Simulation summary

At the r2SCAN level, the (31-1) face of Nb5In [C2/m] shows a workfunction of 3.63 eV.